First-principles data

[Ba(HPO₄)(H₂O)₈] dissolved in water, capped square antiprismatic, singlet, ligand bound by 1 phosphoryl O, protonated at phosphoryl O; ligand, in any protonation state: phosphate; ωB97M-V/SMD//B3LYP-D4 with no outer waters; Wiberg bond order from Ba to the ligand's phosphoryl O: 0.04; smallest Ba–O(water) Wiberg bond index (WBI): 0.03; maximum Ba–OH₂ Wiberg bond index: 0.04